## IrOs [Pmma, #51], (100) surface, slab: large
r2SCAN results
adsorption energy of N by r2SCAN: -0.90 eV
adsorption energy of O by r2SCAN: -0.05 eV
adsorption energy of N less that of O by r2SCAN: -0.85 eV

## Ru2LaSi [Cmcm, #63]
r2SCAN results
remark: −1.29 eV and −1.05 eV on other faces
adsorption energy of N by r2SCAN: -1.47 eV

## AlMnFe2 [I4/mmm, #139], (112) surface, slab: large
r2SCAN results
adsorption energy of N by r2SCAN: -0.83 eV
adsorption energy of O by r2SCAN: -1.09 eV
adsorption energy of N less that of O by r2SCAN: 0.26 eV

## Ir2Rh2Mn3 [I4/mmm, #139], (107) surface, slab: large
r2SCAN results
adsorption energy of N by r2SCAN: -0.18 eV
adsorption energy of O by r2SCAN: -0.48 eV
adsorption energy of N less that of O by r2SCAN: 0.30 eV

## Co2MnSn [Fm-3m], (110) surface
r2SCAN results
adsorption energy of N by r2SCAN: -0.72 eV
adsorption energy of O by r2SCAN: -0.76 eV
adsorption energy of N less that of O by r2SCAN: 0.04 eV

## Ir2Mo2N [P6_3/mmc, #194], (0001) surface, slab: large
r2SCAN results
adsorption energy of N by r2SCAN: 0.09 eV
adsorption energy of O by r2SCAN: 1.08 eV
adsorption energy of N less that of O by r2SCAN: -0.99 eV

## TiFeSb [F-43m], (110) surface, slab: large
r2SCAN results
adsorption energy of N by r2SCAN: -1.67 eV

## Zn9Ir15Co8 [P-6m2, #187], (0001) surface, slab: large
r2SCAN results
adsorption energy of N by r2SCAN: -1.09 eV
adsorption energy of O by r2SCAN: -0.14 eV
adsorption energy of N less that of O by r2SCAN: -0.95 eV

## Ru14B9 [P-6, #174], (0001) surface, slab: large
r2SCAN results
adsorption energy of N by r2SCAN: -1.46 eV
adsorption energy of O by r2SCAN: -0.80 eV
adsorption energy of N less that of O by r2SCAN: -0.67 eV

## Sc2CSe [P6_3/mmc, #194], (10-10) surface
r2SCAN results
adsorption energy of N by r2SCAN: -0.78 eV

## BeIr2Fe [Fm-3m, #225], (110) surface, slab: large
r2SCAN results
adsorption energy of N by r2SCAN: -0.58 eV
adsorption energy of O by r2SCAN: -0.44 eV
adsorption energy of N less that of O by r2SCAN: -0.14 eV

## B2 NiSi [Pm-3m]
r2SCAN results
adsorption energy of N by r2SCAN: -0.14 eV

## Ru8B3 [P6_3/mmc, #194], slab: large
r2SCAN results
remark: −1.36 eV on another face
adsorption energy of N by r2SCAN: -0.92 eV

## ZnBaLi4 [Pmmm, #47], (010) surface
r2SCAN results
adsorption energy of N by r2SCAN: -1.58 eV

## Os5FeMn2 [Amm2, #38], (100) surface, slab: large
r2SCAN results
adsorption energy of N by r2SCAN: -1.47 eV
adsorption energy of O by r2SCAN: -0.86 eV
adsorption energy of N less that of O by r2SCAN: -0.61 eV

## TaHfC2 [R-3m, #166], (10-14) surface
r2SCAN results
adsorption energy of N by r2SCAN: 0.30 eV

## Tc3Ge [P4_2/mnm, #136], (100) surface, slab: large
r2SCAN results
adsorption energy of N by r2SCAN: -1.72 eV
adsorption energy of O by r2SCAN: -1.28 eV
adsorption energy of N less that of O by r2SCAN: -0.44 eV

## ZrCoGa2Al3 [Cmmm], slab: large
r2SCAN results
remark: −1.27 eV on another face
adsorption energy of N by r2SCAN: -1.82 eV

## Rh16Co5Ge7 [P4/mmm, #123], (001) surface, slab: large
r2SCAN results
adsorption energy of N by r2SCAN: -0.63 eV
adsorption energy of O by r2SCAN: 0.73 eV
adsorption energy of N less that of O by r2SCAN: -1.35 eV